First-principles data

DFT (PBEsol) gives MoCu in P4/mmm a V/N of 13.3 Å³ per atom.
r2SCAN meta-GGA predicts that TiSn3O8 in Immm has a V/N of 11.7 Å³ per atom.
r2SCAN meta-GGA gives AuAg₄ in I4/mmm a V/N of 17.3 Å³ per atom.
SevenNet-0 (machine-learned potential) predicts that stannite Cu₂HgSiTe₄ has a V/N of 28.7 Å³ per atom.
r2SCAN meta-GGA predicts that NaScTiSnO₆ in R3 has a V/N of 11.5 Å³ per atom.
r2SCAN meta-GGA predicts that Ga2Ge2O7 in C2/m has a V/N of 11.2 Å³ per atom.
EAM (force field) gives CoPtCu₄ in P3̄m1 a V/N of 12.1 Å³ per atom.
EAM (force field) predicts that FeSi-type PdAl has a V/N of 16.1 Å³ per atom.
SevenNet-0 (machine-learned potential) gives NaAuC₂ in P4/mmm a V/N of 19.1 Å³ per atom.
PET-MAD-S 1.6 (machine-learned potential) predicts that Sr₂LaF₈ in Immm has a V/N of 13.5 Å³ per atom.
rVV10 predicts that Sn₂Mo₂S₅Se₃ in Cm has a V/N of 22.8 Å³ per atom.
MACE-MPA-0 (machine-learned potential) gives Zr4GaB in P4/mcc a V/N of 18.6 Å³ per atom.
rev-vdW-DF2 predicts that HfSn₃S₄Se₂Te₂ in Cm has a V/N of 26.5 Å³ per atom.
DFT (PBEsol) gives MgAlInSnO₆ in R3 a V/N of 11.0 Å³ per atom.
SevenNet-l3i5 (machine-learned potential) predicts that CaTcF₆ in Fm3̄m has a V/N of 19.0 Å³ per atom.
r2SCAN+rVV10 predicts that Mn₂HfWO₈ in Cmmm (remark: not the ground state) has a V/N of 11.3 Å³ per atom.
DFT (PBEsol) predicts that ordered Ta₀.₅Nb₀.₅Zn₃ in Pmm2 has a V/N of 15.2 Å³ per atom.
PET-OMat-S (machine-learned potential) predicts that Sc₃AlAs₄S₁₆ in I4̄ has a V/N of 27.4 Å³ per atom.
r2SCAN meta-GGA predicts that Co₄Pt₃ in I4/mmm has a V/N of 12.9 Å³ per atom.
SevenNet-0 (machine-learned potential) gives Ba₂SrRu₃O₉ in R3̄m a V/N of 14.0 Å³ per atom.
SevenNet-0 (machine-learned potential) gives Mg₂ZnNiO₄ in Pm a V/N of 12.2 Å³ per atom.
SevenNet-0 (machine-learned potential) predicts that Pd₃Ni₇ in C2/m has a V/N of 12.3 Å³ per atom.
r2SCAN+D3(BJ) gives Hf₃Zr₂S₈Te₂ in Cm a V/N of 24.8 Å³ per atom.
DFT (PBEsol) predicts that Cd₆NiPtAu₄ in I4/mmm has a V/N of 17.4 Å³ per atom.
r2SCAN+rVV10 gives CrRu₃ in Pmmn a V/N of 12.9 Å³ per atom.
r2SCAN meta-GGA predicts that Sr₂UCoO₆ in Fm3̄m has a V/N of 13.7 Å³ per atom.
PET-MAD-S 1.6+D3(BJ) (machine-learned potential) predicts that Li₂CaBr₄ in C2/m has a V/N of 27.5 Å³ per atom.
DFT (PBEsol) gives ZrSnSiGeO₈ in I4̄m2 a V/N of 11.3 Å³ per atom.
r2SCAN meta-GGA predicts that W₂NiIr₃Co₂ in Pm (remark: doubtful: the cells may be in different spin or electronic states, so their differences needn't come from the stated change) has a V/N of 13.1 Å³ per atom.
PET-MAD-S 1.6 (machine-learned potential) gives Zr₂Zn₂GaAl in P6̄m2 a V/N of 17.3 Å³ per atom.
HSE06+D3(BJ) gives ZrIBr in Cm a V/N of 27.6 Å³ per atom.
PET-MAD-S 1.6 (machine-learned potential) gives CdHg3Ge2Te8 in C2 a V/N of 35.3 Å³ per atom.